r2SCAN with HSE06 band edges run on luzonite-type AlGa₃As₄, Pdᵢ defect, an ordered alloy, in the growth that favours it most, with chemical potentials relative to the elements of -0.75 eV for Pd (remark: a lower state may be missing; not checked against measurements) finished: energy of formation for net charge +1 with the electron chemical potential at the VBM = 1.84 eV, energy of formation for net charge 0 with the electron chemical potential at the VBM = 1.94 eV, defect formation energy at mid-gap = 1.94 eV